First-principles data

Crystal & Symmetry & System & Theory & Remark & Formation energy [eV] \\
\hline
rhombohedral CrTi$_3$ZrC$_5$ & #160 & neutral vacancy on the C sublattice (site 5 of 5), 40-atom supercell, elemental reference states & SevenNet-l3i5 (machine-learned potential) & - & -0.21 \\
Ca2ScAg3 & P4/mmm & neutral Sc interstitial, 24-atom cell, from the pure elements & optPBE-vdW & doubtful: it includes the strain energy of another functional's geometry & 3.14 \\
TaRhCu2 & I-4m2 & neutral Rh-on-Cu antisite (site 1 of 2), 36-atom cell, from the pure elements & r2SCAN+SOC & - & -1.12 \\
tetragonal Al$_6$IrLa & #123 & neutral vacancy on the Ir sublattice, 32-atom supercell, elemental reference states & HSE06 & doubtful: it includes the strain energy of another functional's geometry & 3.83 \\